Calculated properties

formula & space group & functional & total magnetic moment per atom [μB per atom] \\
\hline
InSn$_2$Br$_5$ & I4/mcm, tetragonal & r2SCAN+rVV10 & 0.00 \\
V$_2$CAs & P6$_3$/mmc, hexagonal & r2SCAN & 0.00 \\